{"formula": "substitutional Cl on the Si sublattice at the Σ5 (310)/[001] STGB in fluorite CoSi2", "case": "solute concentration at the boundary of 1 atom/0.89 nm²", "xc": "r²SCAN", "remark": "not checked against measurements", "lowest segregation energy, referenced to a substitutional site in bulk CoSi2 (negative values favour segregation) [eV]": -2.27}